ωB97M-V/C-PCM//B3LYP-D4 run on silicon–hydrogen bond scission in SiH2(OH)-H on reaction with HF2⁻ under aqueous conditions, associative pathway, 3 additional explicit waters, etchant concentration 1 mol/L (remark: this method missed its lab check) finished: Gibbs free energy of the reactant complex relative to the separated reactants at 25 °C = 21.4 kJ/mol, activation free energy from the separated reactants to the first transition state (Si–F bond formation) at 25 °C = 44.6 kJ/mol, free energy of the adduct intermediate relative to the isolated reactants at 25 °C = 23.5 kJ/mol, G_rel of the second TS (Si–H bond rupture with H transfer, 25 °C, zero at the isolated reactants) = 52.2 kJ/mol, Gibbs free energy of the product complex relative to the separated reactants at 25 °C = -93.3 kJ/mol
LC-ωPBE-D3(BJ)/SMD//B3LYP-D4 run on oxidative attack of aqueous ClO⁻ on the Si–Ge bond of the Si(OH)3–GeH3 cluster model of SiGe, 3 additional explicit water molecules, 1 M etchant, single-step oxidation (remark: this method missed its lab check) finished: Gibbs free energy of the reactant complex relative to the separated reactants at 25 °C = 13.7 kJ/mol, Gibbs energy of the transition state relative to the separated reactants (Si-O forms, Ge-O forms, Si-Ge breaks and O-Cl breaks, 25 °C) = 44.8 kJ/mol, Gibbs free energy of the product complex relative to the separated reactants at 25 °C = -432.9 kJ/mol
r2SCAN-D4/SMD//B3LYP-D4 run on the aqueous cleavage of the Ge-O bond of Ge(GeH3)3-OH (a cluster model of germanium) by OH⁻, 3 further explicit waters, etchant at 1 mol/L, associative path (remark: this method missed its lab check) finished: Gibbs free energy of the reactant complex relative to the separated reactants at 25 °C = 5.3 kJ/mol, free energy of the adduct intermediate relative to the isolated reactants at 25 °C = 33.9 kJ/mol, free energy of the second transition state (Ge–O bond breaking and hydrogen transfer) with respect to the isolated reactants at 25 °C = 29.8 kJ/mol, Gibbs free energy of the product complex relative to the separated reactants at 25 °C = 3.6 kJ/mol
r2SCAN-D4/SMD//B3LYP-D4 run on aqueous cleavage of the Si-O bond of Si(OH)3-OH by water (helped by acetic acid), associative pathway, 3 additional explicit waters, etchant concentration 1 mol/L (remark: this method missed its lab check) finished: Gibbs free energy of the reactant complex relative to the separated reactants at 25 °C = 7.1 kJ/mol, ΔG(separated reactants → TS1) for Si-O formation with 2 H transfers at 25 °C = 58.2 kJ/mol, free energy of the adduct intermediate relative to the isolated reactants at 25 °C = 46.9 kJ/mol, free energy of the second transition state (Si–O bond breaking) relative to the isolated reactants at 25 °C = 50.8 kJ/mol, Gibbs free energy of the product complex relative to the separated reactants at 25 °C = 9.2 kJ/mol